Within scalar-relativistic LDA, an isolated pair of neutral H and Ti atoms (lowest electronic state found, relative to the separate atoms) (remark: not checked against measurements) is found to have an interatomic potential at 0.6 Å of 37.79 eV, an interatomic potential at 0.7 Å of 22.13 eV, an interatomic potential at 0.8 Å of 13.07 eV, an interatomic potential at 0.9 Å of 7.478 eV, an interatomic potential at 1 Å of 3.808 eV and an interatomic potential at 1.1 Å of 1.349 eV. Within scalar-relativistic PBE0, the Li + Sb system (two neutral atoms in free space) (lowest state found, E(AB) − E(A) − E(B)) (remark: not checked against measurements) is found to have an interatomic potential at 0.8 Å of 83.40 eV, an interatomic potential at 0.9 Å of 53.04 eV, an interatomic potential at 1 Å of 34.67 eV, an interatomic potential at 1.1 Å of 23.32 eV, an interatomic potential at 1.2 Å of 16.10 eV and an interatomic potential at 1.3 Å of 11.34 eV. the Kr + Os system (two neutral atoms in free space) (lowest state found, E(AB) − E(A) − E(B)) was studied in scalar-relativistic ωB97M-V (remark: not checked against measurements; lacks spin-orbit coupling, which matters here), where its interatomic potential at 1.1 Å equals 143.9 eV, its interatomic potential at 1.2 Å equals 92.52 eV, its interatomic potential at 1.3 Å equals 60.25 eV, its interatomic potential at 1.4 Å equals 39.61 eV, its interatomic potential at 1.5 Å equals 26.25 eV and its interatomic potential at 1.6 Å equals 17.54 eV. the Sc + Ta system (two neutral atoms in free space) (lowest state found, E(AB) − E(A) − E(B)) was studied in scalar-relativistic LDA (remark: not checked against measurements), where its interatomic potential at 0.7 Å equals 614.7 eV, its interatomic potential at 0.8 Å equals 359.2 eV and its interatomic potential at 0.9 Å equals 213.8 eV. Within scalar-relativistic PBE0, the N + Hf system (two neutral atoms in free space) (lowest state found, E(AB) − E(A) − E(B)) (remark: not checked against measurements; lacks spin-orbit coupling, which matters here) is found to have an interatomic potential at 0.8 Å of 130.9 eV, an interatomic potential at 0.9 Å of 73.59 eV, an interatomic potential at 1 Å of 40.35 eV, an interatomic potential at 1.1 Å of 21.03 eV, an interatomic potential at 1.2 Å of 9.475 eV and an interatomic potential at 1.3 Å of 2.449 eV. the Co + Sn system (two neutral atoms in free space) (lowest state found, E(AB) − E(A) − E(B)) was studied in scalar-relativistic ωB97M-V (remark: not checked against measurements), where its interatomic potential at 1.3 Å equals 40.91 eV, its interatomic potential at 1.4 Å equals 26.30 eV, its interatomic potential at 1.5 Å equals 16.68 eV, its interatomic potential at 1.6 Å equals 10.15 eV, its interatomic potential at 1.8 Å equals 2.924 eV and its interatomic potential at 2 Å equals -0.035 eV. the Cu + Cs system (two neutral atoms in free space) (lowest state found, E(AB) − E(A) − E(B)) was studied in scalar-relativistic CCSD(T) (remark: not checked against measurements), where its interatomic potential at 0.3 Å equals 9566.5 eV, its interatomic potential at 0.9 Å equals 268.3 eV, its interatomic potential at 1 Å equals 163.9 eV, its interatomic potential at 1.1 Å equals 102.5 eV, its interatomic potential at 1.2 Å equals 65.58 eV and its interatomic potential at 1.3 Å equals 42.54 eV. Within scalar-relativistic r2SCAN, the Ne + K system (two neutral atoms in free space) (lowest state found, E(AB) − E(A) − E(B)) (remark: not checked against measurements) is found to have an interatomic potential at 0.9 Å of 69.89 eV, an interatomic potential at 1 Å of 48.92 eV, an interatomic potential at 1.1 Å of 35.17 eV, an interatomic potential at 1.2 Å of 25.19 eV, an interatomic potential at 1.3 Å of 17.69 eV and an interatomic potential at 1.4 Å of 12.18 eV. Within scalar-relativistic r2SCAN, the Si + Cd system (two neutral atoms in free space) (lowest state found, E(AB) − E(A) − E(B)) (remark: not checked against measurements) is found to have an interatomic potential at 1.1 Å of 67.74 eV, an interatomic potential at 1.2 Å of 43.85 eV, an interatomic potential at 1.3 Å of 28.87 eV, an interatomic potential at 1.4 Å of 19.14 eV, an interatomic potential at 1.5 Å of 12.63 eV and an interatomic potential at 1.6 Å of 8.185 eV. the F + La system (two neutral atoms in free space) (lowest state found, E(AB) − E(A) − E(B)) was studied in scalar-relativistic LDA (remark: not checked against measurements), where its interatomic potential at 0.6 Å equals 539.9 eV, its interatomic potential at 0.7 Å equals 328.5 eV, its interatomic potential at 0.8 Å equals 194.4 eV, its interatomic potential at 0.9 Å equals 112.2 eV, its interatomic potential at 1 Å equals 63.55 eV and its interatomic potential at 1.1 Å equals 35.07 eV. the C + La system (two neutral atoms in free space) (lowest state found, E(AB) − E(A) − E(B)) was studied in scalar-relativistic ωB97M-V (remark: not checked against measurements), where its interatomic potential at 1.6 Å equals -3.022 eV. the Ge + Sb system (two neutral atoms in free space) (lowest state found, E(AB) − E(A) − E(B)) was studied in scalar-relativistic PBE0 (remark: not checked against measurements), where its interatomic potential at 2.2 Å equals -2.186 eV. the H + Se system (two neutral atoms in free space) (lowest state found, E(AB) − E(A) − E(B)) was studied in scalar-relativistic PBE0 (remark: not checked against measurements), where its interatomic potential at 0.25 Å equals 439.3 eV, its interatomic potential at 0.3 Å equals 288.1 eV, its interatomic potential at 0.35 Å equals 199.4 eV, its interatomic potential at 0.4 Å equals 144.0 eV, its interatomic potential at 0.45 Å equals 107.2 eV and its interatomic potential at 0.5 Å equals 81.20 eV. the Y + Sb system (two neutral atoms in free space) (lowest state found, E(AB) − E(A) − E(B)) was studied in scalar-relativistic Hartree-Fock (remark: not checked against measurements), where its interatomic potential at 1.3 Å equals 81.03 eV, its interatomic potential at 1.4 Å equals 56.43 eV, its interatomic potential at 1.5 Å equals 39.49 eV, its interatomic potential at 1.6 Å equals 27.87 eV, its interatomic potential at 1.8 Å equals 13.63 eV and its interatomic potential at 2 Å equals 6.210 eV. Within scalar-relativistic CCSD(T), the Ar + Pb system (two neutral atoms in free space) (lowest state found, E(AB) − E(A) − E(B)) (remark: not checked against measurements; lacks spin-orbit coupling, which matters here) is found to have an interatomic potential at 2.8 Å of 0.126 eV and an interatomic potential at 3 Å of 0.007 eV. Within scalar-relativistic ωB97M-V, an isolated pair of neutral Ne and Tl atoms (lowest electronic state found, relative to the separate atoms) (remark: not checked against measurements; lacks spin-orbit coupling, which matters here) is found to have an interatomic potential at 0.9 Å of 162.8 eV, an interatomic potential at 1 Å of 105.9 eV, an interatomic potential at 1.1 Å of 69.32 eV, an interatomic potential at 1.2 Å of 44.74 eV, an interatomic potential at 1.3 Å of 29.01 eV and an interatomic potential at 1.4 Å of 18.96 eV. Within scalar-relativistic CCSD(T), the P + Ni system (two neutral atoms in free space) (lowest state found, E(AB) − E(A) − E(B)) (remark: not checked against measurements) is found to have an interatomic potential at 0.5 Å of 812.9 eV, an interatomic potential at 0.6 Å of 470.1 eV, an interatomic potential at 0.7 Å of 270.9 eV, an interatomic potential at 0.8 Å of 152.5 eV, an interatomic potential at 0.9 Å of 87.84 eV and an interatomic potential at 1 Å of 52.11 eV. the Tc + W system (two neutral atoms in free space) (lowest state found, E(AB) − E(A) − E(B)) was studied in scalar-relativistic LDA (remark: not checked against measurements), where its interatomic potential at 0.35 Å equals 10580.9 eV, its interatomic potential at 0.4 Å equals 7238.5 eV, its interatomic potential at 0.45 Å equals 5045.8 eV, its interatomic potential at 0.5 Å equals 3545.8 eV, its interatomic potential at 0.6 Å equals 1877.6 eV and its interatomic potential at 0.7 Å equals 1066.8 eV. Within scalar-relativistic Hartree-Fock, the Cl + Sc system (two neutral atoms in free space) (lowest state found, E(AB) − E(A) − E(B)) (remark: not checked against measurements) is found to have an interatomic potential at 1 Å of 83.53 eV, an interatomic potential at 1.1 Å of 57.33 eV, an interatomic potential at 1.2 Å of 39.57 eV, an interatomic potential at 1.3 Å of 26.42 eV, an interatomic potential at 1.4 Å of 17.19 eV and an interatomic potential at 1.5 Å of 10.60 eV. Within scalar-relativistic Hartree-Fock, an isolated pair of neutral B and Rb atoms (lowest electronic state found, relative to the separate atoms) (remark: not checked against measurements) is found to have an interatomic potential at 1.5 Å of 7.853 eV, an interatomic potential at 1.6 Å of 5.866 eV, an interatomic potential at 1.8 Å of 3.242 eV, an interatomic potential at 2 Å of 1.615 eV, an interatomic potential at 2.2 Å of 0.627 eV and an interatomic potential at 2.4 Å of 0.086 eV. the As + Sr system (two neutral atoms in free space) (lowest state found, E(AB) − E(A) − E(B)) was studied in scalar-relativistic r2SCAN (remark: not checked against measurements), where its interatomic potential at 1.3 Å equals 47.73 eV, its interatomic potential at 1.4 Å equals 32.00 eV, its interatomic potential at 1.5 Å equals 21.52 eV, its interatomic potential at 1.6 Å equals 14.50 eV, its interatomic potential at 1.8 Å equals 6.081 eV and its interatomic potential at 2 Å equals 1.869 eV. the Ti + Os system (two neutral atoms in free space) (lowest state found, E(AB) − E(A) − E(B)) was studied in scalar-relativistic r2SCAN (remark: not checked against measurements), where its interatomic potential at 0.3 Å equals 9368.7 eV, its interatomic potential at 0.35 Å equals 6261.0 eV, its interatomic potential at 0.4 Å equals 4279.3 eV, its interatomic potential at 0.45 Å equals 2993.6 eV, its interatomic potential at 0.5 Å equals 2149.9 eV and its interatomic potential at 0.6 Å equals 1177.6 eV. the Ge + Mo system (two neutral atoms in free space) (lowest state found, E(AB) − E(A) − E(B)) was studied in scalar-relativistic Hartree-Fock (remark: not checked against measurements), where its interatomic potential at 2.2 Å equals 0.628 eV. the Pt + Hg system (two neutral atoms in free space) (lowest state found, E(AB) − E(A) − E(B)) was studied in scalar-relativistic CCSD(T) (remark: not checked against measurements; lacks spin-orbit coupling, which matters here), where its interatomic potential at 2 Å equals 2.807 eV, its interatomic potential at 2.2 Å equals 0.120 eV and its interatomic potential at 2.4 Å equals -0.657 eV. an isolated pair of neutral W and Pb atoms (lowest electronic state found, relative to the separate atoms) was studied in scalar-relativistic r2SCAN (remark: not checked against measurements; lacks spin-orbit coupling, which matters here), where its interatomic potential at 2 Å equals 3.359 eV, its interatomic potential at 2.2 Å equals 0.136 eV, its interatomic potential at 2.4 Å equals -1.391 eV and its interatomic potential at 2.6 Å equals -1.900 eV. Within scalar-relativistic Hartree-Fock, the Ru + Ir system (two neutral atoms in free space) (lowest state found, E(AB) − E(A) − E(B)) (remark: not checked against measurements) is found to have an interatomic potential at 0.4 Å of 7685.6 eV, an interatomic potential at 0.45 Å of 5329.7 eV, an interatomic potential at 0.5 Å of 3776.5 eV, an interatomic potential at 0.6 Å of 2046.1 eV, an interatomic potential at 0.7 Å of 1177.3 eV and an interatomic potential at 0.8 Å of 687.1 eV. Within scalar-relativistic ωB97M-V, the Na + Hf system (two neutral atoms in free space) (lowest state found, E(AB) − E(A) − E(B)) (remark: not checked against measurements) is found to have an interatomic potential at 0.6 Å of 626.9 eV, an interatomic potential at 0.7 Å of 358.7 eV and an interatomic potential at 0.8 Å of 217.7 eV. Within scalar-relativistic PBE0, the He + Os system (two neutral atoms in free space) (lowest state found, E(AB) − E(A) − E(B)) (remark: not checked against measurements; lacks spin-orbit coupling, which matters here) is found to have an interatomic potential at 1.2 Å of 6.227 eV, an interatomic potential at 1.3 Å of 3.824 eV, an interatomic potential at 1.4 Å of 2.512 eV, an interatomic potential at 1.5 Å of 1.847 eV, an interatomic potential at 1.6 Å of 1.544 eV and an interatomic potential at 1.8 Å of 1.020 eV. an isolated pair of neutral V and Nb atoms (lowest electronic state found, relative to the separate atoms) was studied in scalar-relativistic Hartree-Fock (remark: not checked against measurements), where its interatomic potential at 0.6 Å equals 905.5 eV, its interatomic potential at 0.7 Å equals 531.6 eV, its interatomic potential at 0.8 Å equals 305.3 eV, its interatomic potential at 0.9 Å equals 179.5 eV, its interatomic potential at 1 Å equals 108.2 eV and its interatomic potential at 1.1 Å equals 66.92 eV. Within scalar-relativistic LDA, the He + Br system (two neutral atoms in free space) (lowest state found, E(AB) − E(A) − E(B)) (remark: not checked against measurements) is found to have an interatomic potential at 0.07 Å of 8451.5 eV, an interatomic potential at 0.1 Å of 4950.9 eV, an interatomic potential at 0.125 Å of 3447.1 eV, an interatomic potential at 0.15 Å of 2503.8 eV, an interatomic potential at 0.2 Å of 1431.5 eV and an interatomic potential at 0.25 Å of 890.0 eV. Within scalar-relativistic MP2, the P + Y system (two neutral atoms in free space) (lowest state found, E(AB) − E(A) − E(B)) (remark: not checked against measurements) is found to have an interatomic potential at 0.6 Å of 651.3 eV, an interatomic potential at 0.7 Å of 402.2 eV, an interatomic potential at 0.8 Å of 265.2 eV, an interatomic potential at 0.9 Å of 176.8 eV, an interatomic potential at 1 Å of 116.9 eV and an interatomic potential at 1.1 Å of 76.67 eV. Within scalar-relativistic LDA, an isolated pair of neutral Ti and Cs atoms (lowest electronic state found, relative to the separate atoms) (remark: not checked against measurements) is found to have an interatomic potential at 0.3 Å of 7693.1 eV, an interatomic potential at 0.35 Å of 5198.7 eV, an interatomic potential at 0.4 Å of 3661.9 eV, an interatomic potential at 0.45 Å of 2666.3 eV, an interatomic potential at 0.5 Å of 1957.8 eV and an interatomic potential at 0.6 Å of 1075.8 eV.